r²SCAN predicts that monolayer NbOFCl in the NbOI$_{2}$ structure with alternating Cl and F bridges and metal–metal dimers across the Cl bridges (paraelectric reference structure, own optimized lattice constants) (remark: not checked against measurements) has an E$_{rel}$ (reference: polar structure) of 18.55 meV per 8-atom cell. LDA gives monolayer ZrOI₂ (NbOI₂ type) (paraelectric reference structure, own optimized lattice constants) (remark: not checked against measurements; it has no polar well) an E$_{rel}$ (reference: polar structure) of 0.0 meV per 8-atom cell.